DFT results

Formula & System & Theory & Remark & Vertical level above valence band of 3C-SiC (charge +1 to 0) [eV] & Reorganisation energy released in charge state 0 after vertical charge transition from +1 [eV] & Vertical level above valence band of 3C-SiC (charge 0 to +1) [eV] & Reorganisation energy released in charge state +1 after vertical charge transition from 0 [eV] & Offset ΔQ of the potential energy minima in the configuration coordinate diagram, +1/0 [amu^½ Å] \\
\hline
a Si dangling bond (backed by two C and one O) near the interface of SiO2 on 3C-SiC(001) & 0.8 Å into the 3C-SiC from interface 2 & HSE06 & one site in one model; this method failed its lab check & 2.61 & 0.76 & 0.89 & 0.96 & 9.0 \\